Computed values

DFT-r2SCAN predicts that Co3Ni2GeSi4 (Amm2) has a formation enthalpy of -0.19 eV per atom.